DFT results

formula	space group	method	formation energy from the elements [eV per atom]	measured
Rb2NaInBr6	Fm-3m	r²SCAN+rVV10	-1.58	-
hafnium manganese cobalt boride HfMnCo2B	P4/mbm, #127	r²SCAN	-0.42	-
lithium magnesium fluoride Li2MgF4	Imma, #74	r²SCAN+U	-3.45	-
sodium iron zinc phosphide Na4Fe2ZnP4	I-42m, #121	r²SCAN	-0.41	-
lanthanum rhodium iridium boride La2Rh3Ir3B4	P6/mmm, #191	r²SCAN	-0.72	-
Li7N2Cl	Cm	r²SCANh	-0.72	-
Mn2GeRuO6	R-3, #148	r²SCAN+U	-1.77	-
cobalt ruthenium fluoride CoRuF8	C2/m, #12	r²SCAN	-1.92	-
WSi2N4	P63/mmc, #194	r²SCAN+rVV10	-1.17	-
lanthanum bismuth selenide LaBiSe3	Pnma, #62	GGA-PBE	-1.18	-
BaMg4GeSb2	P4/mmm, #123	HSEsol	-0.68	-
lithium beryllium fluoride Li2BeF4	Fd-3m, #227	GGA-PBE	-3.06	Li2BeF4 (R-3): formation enthalpy -2255.2 kJ/mol